Simulation summary

| compound | symmetry | case | method | mean IS (vs. CaSnO3 or SnO2) [mm/s] |
|---|---|---|---|---|
| SrCaMg2Sn2 | P3m1 | 119Sn Mössbauer spectrum | DFT (r2SCAN) | 1.79 |
| Hf-Ti-Sn compound Hf5Ti5Sn6 | No. 38 | 119Sn Mössbauer spectroscopy | DFT (r2SCAN) | 1.62 |
| lithium uranium tin selenide (Li2USn3Se6) | No. 12 | 119Sn Mössbauer spectroscopy | r2SCAN+rVV10 | 3.89 |
| tin selenide (Sn5Se4) | No. 14 | 119Sn Mössbauer spectroscopy | r2SCAN+rVV10 | 2.90 |
| Ni-Sn compound Ni3Sn2 | No. 166 | 119Sn Mössbauer spectroscopy | DFT (r2SCAN) | 1.67 |
| Ca-Ir-Sn compound CaIrSn5 | No. 123 | 119Sn Mössbauer spectroscopy | DFT (r2SCAN) | 2.34 |
| Y-Cu-Sn compound Y4CuSn8 | No. 25 | 119Sn Mössbauer spectroscopy | DFT (r2SCAN) | 2.09 |
| Ca-Ni-Sn compound Ca2Ni3Sn5 | No. 36 | 119Sn Mössbauer spectroscopy | DFT (r2SCAN) | 1.98 |
| Ca-Sn compound Ca2Sn3 | No. 127 | 119Sn Mössbauer spectroscopy | DFT (r2SCAN) | 2.27 |
| Sc-Ni-Sn compound ScNi12Sn3 | No. 123 | 119Sn Mössbauer spectroscopy | DFT (r2SCAN) | 1.40 |
| CaAuSn | Pnma | 119Sn Mössbauer spectrum | DFT (r2SCAN) | 1.85 |
| Dy-Mn-Sn compound DyMn6Sn6 | No. 191 | 119Sn Mössbauer spectroscopy | DFT (r2SCAN) | 1.90 |
| La-Ga-Sn compound La3GaSn6 | No. 65 | 119Sn Mössbauer spectroscopy | DFT (r2SCAN) | 2.27 |
| potassium sodium tin selenide (K3NaSn3Se8) | No. 125 | 119Sn Mössbauer spectroscopy | r2SCAN+rVV10 | 1.60 |
| Ca-Ni-Sn compound Ca2Ni2Sn3 | No. 12 | 119Sn Mössbauer spectroscopy | DFT (r2SCAN) | 1.85 |
| Ba-Ca-Sn compound BaCaSn3 | No. 64 | 119Sn Mössbauer spectroscopy | DFT (r2SCAN) | 2.18 |
| Li-La-Al-Sn compound Li3La2AlSn4 | No. 115 | 119Sn Mössbauer spectroscopy | DFT (r2SCAN) | 1.93 |
| TaVCo2Sn2 | Pm | 119Sn Mössbauer spectrum | DFT (r2SCAN) | 1.43 |
| Nb2CoIrSn2 | Pm | 119Sn Mössbauer spectrum | DFT (r2SCAN) | 1.41 |
| MgSn4 | P21/c | 119Sn Mössbauer spectrum | DFT (r2SCAN) | 2.31 |
| La-Pt-Sn compound La4PtSn3 | No. 25 | 119Sn Mössbauer spectroscopy | DFT (r2SCAN) | 1.94 |
| Sr-Ca-Pd-Sn compound SrCaPd2Sn4 | No. 38 | 119Sn Mössbauer spectroscopy | DFT (r2SCAN) | 2.13 |
| La-Co-Sn compound La4CoSn8 | No. 25 | 119Sn Mössbauer spectroscopy | DFT (r2SCAN) | 2.11 |
| β-Sn3Co | - | 119Sn Mössbauer spectroscopy | DFT (r2SCAN) | 2.19 |